With MS0, we obtain for CaPdAlSi2 in I-4m2 (+2.4% biaxial strain in the (100) plane) a theoretical E_gap of 0.00 eV.
Calculations on Sn3AsO4F3 in R3, rhombohedral with HSE06 hybrid DFT yield an electron effective mass of 1.00 m0.
Calculations on In6TeS12 in R-3, rhombohedral with GGA-PBEsol (remark: without LO-TO splitting) yield an ω_max(Γ) of 302 1/cm.
Calculations on CsCl-type MnPd (under biaxial strain of +2.4% in the (001) plane, other dimensions fixed) with GGA-PBEsol (remark: not the ground state) yield a D(E) averaged from about 0.2 eV below to about 0.2 eV above E_F of 0.546 states/eV per atom, a degree of spin polarisation around E_F of -50.07 %, a largest atomic spin magnetic moment of 4.025 Bohr magnetons and an average in-plane stress (tensile positive) of 5.958 GPa. Experiment gives unstrained MnPd (P4/mmm) an ordered moment of 4.4 μB (for Mn, neutron diffraction).